[PBEsol on HSE06 geometries] monoclinic hafnium oxide, Mn replacing Hf, charge 0, spin 3/2, about C1 symmetry, nucleus: Hf with 7 O at 2.04 to 2.22 Å, 3.1 Å from the atom with the most spin: ∫(ρ↑ − ρ↓) dV over the atom's Voronoi cell = 0.005 electrons
[r2SCAN on HSE06 geometries] diamond cubic silicon (Fd3̄m), pair made of a substitutional N impurity and a substitutional Pt impurity, charge 0, spin 1/2, about C1 symmetry, nucleus: Si with 3 Si at 2.35 to 2.36 Å and 1 Pt at 2.37 Å, 2.37 Å from the atom with the most spin (remark: this charge is never the stable one): ∫(ρ↑ − ρ↓) dV over the atom's Voronoi cell = 0.182 electrons
[r2SCAN on HSE06 geometries] alpha-quartz silica, pair made of Al replacing Si and F replacing O, charge -1, spin 1/2, about C1 symmetry, nucleus: F with 1 Al at 1.76 Å, part of the defect, 2.08 Å from the atom with the most spin (remark: this charge is never the stable one): ∫(ρ↑ − ρ↓) dV over the atom's Voronoi cell = 0.138 electrons
[DD-PBE0 on HSE06 geometries] hafnon (hafnium silicate), N replacing O, charge +2, spin 1/2, about C1 symmetry, nucleus: Hf with 8 O at 2.03 to 2.49 Å, 3.4 Å from the atom with the most spin (remark: a lower, rearranged state exists): ∫(ρ↑ − ρ↓) dV over the atom's Voronoi cell = 0.004 electrons
[r2SCAN on HSE06 geometries] 4H-silicon carbide, W replacing Si, 4H polytype, charge 0, spin 1, on the quasi-cubic site of Si, about C3v symmetry, nucleus: C with 3 Si at 1.87 to 1.88 Å and 1 W at 2.07 Å, 2.07 Å from the atom with the most spin: ∫(ρ↑ − ρ↓) dV over the atom's Voronoi cell = 0.054 electrons
[r2SCAN on HSE06 geometries] cubic gallium phosphide, pair made of a Ga vacancy defect and a P vacancy defect, charge +2, spin 1, about Cs symmetry, nucleus: P with 3 Ga at 2.35 to 2.36 Å, 3.67 Å from the atom with the most spin, mean of 2 alike: ∫(ρ↑ − ρ↓) dV over the atom's Voronoi cell = 0.390 electrons
[HSE06] rutile tin dioxide, N replacing O, charge +1, spin 1, about Cs symmetry, nucleus: Sn with 5 O at 1.97 to 2.07 Å and 1 N at 2.14 Å, 2.14 Å from the atom with the most spin (remark: this charge is never the stable one): ∫(ρ↑ − ρ↓) dV over the atom's Voronoi cell = -0.009 electrons, integrated s spin density inside the atomic PAW sphere = -0.009 electrons, Np↑ − Np↓ in the atom's PAW sphere = -0.012 electrons, Nd↑ − Nd↓ in the atom's PAW sphere = 0.002 electrons, atomic f spin population ρf (PAW sphere) = 0.005 electrons
[PBEsol on HSE06 geometries] sinoite (disilicon dinitride oxide), pair made of C replacing N and an interstitial H atom, charge -1, spin 1/2, about C1 symmetry, nucleus: Si with 1 O at 1.64 Å, 2 N at 1.73 to 1.74 Å and 1 C at 1.77 Å, 2.21 Å from the atom with the most spin (remark: this charge is never the stable one): ∫(ρ↑ − ρ↓) dV over the atom's Voronoi cell = 0.004 electrons
[HSE06] zinc blende Si₀.₅Ge₀.₅, pair made of a Si vacancy defect and an interstitial H atom, an ordered alloy, charge -2, spin 1/2, about Cs symmetry, nucleus: Si with 4 Ge at 2.40 to 2.42 Å, 6.3 Å from the atom with the most spin, mean of 2 alike: ∫(ρ↑ − ρ↓) dV over the atom's Voronoi cell = 0.018 electrons, integrated s spin density inside the atomic PAW sphere = 0.001 electrons, Np↑ − Np↓ in the atom's PAW sphere = 0.007 electrons
[HSE06] cubic Y2O3 (Ia-3), vacancy of O next to a vacancy of O, charge +1, spin 1/2, about C2 symmetry, nucleus: Y with 5 O at 2.21 to 2.29 Å, 4.15 Å from the atom with the most spin, mean of 2 alike: ∫(ρ↑ − ρ↓) dV over the atom's Voronoi cell = 0.079 electrons, integrated s spin density inside the atomic PAW sphere = 0.003 electrons, Np↑ − Np↓ in the atom's PAW sphere = 0.019 electrons, Nd↑ − Nd↓ in the atom's PAW sphere = 0.017 electrons, atomic f spin population ρf (PAW sphere) = 0.002 electrons
[r2SCAN on HSE06 geometries] A-type lanthanum oxide, F replacing O, charge 0, spin 1/2, on the O site with 6 La at a mean 2.73 Å, about C3v symmetry, nucleus: La with 7 O at 2.31 to 2.76 Å, 3.97 Å from the atom with the most spin, mean of 3 alike (remark: this charge is never the stable one; the defect's images may have set the spin's place): ∫(ρ↑ − ρ↓) dV over the atom's Voronoi cell = 0.007 electrons
[PBEsol on HSE06 geometries] beta-silicon nitride, P replacing N, charge -1, spin 1/2, on the N site with 3 Si at a mean 1.74 Å, about C1 symmetry, nucleus: Si with 4 N at 1.72 to 1.80 Å and 1 Si at 2.45 Å, 2.45 Å from the atom with the most spin (remark: this charge is never the stable one): ∫(ρ↑ − ρ↓) dV over the atom's Voronoi cell = 0.168 electrons
[PBEsol on HSE06 geometries] monoclinic zirconia, pair made of an O vacancy defect and an interstitial H atom, charge -2, spin 1/2, on the O site with 4 Zr at a mean 2.21 Å, about C1 symmetry, nucleus: Zr with 1 H at 1.98 Å and 6 O at 2.12 to 2.31 Å, 3.28 Å from the atom with the most spin: ∫(ρ↑ − ρ↓) dV over the atom's Voronoi cell = 0.137 electrons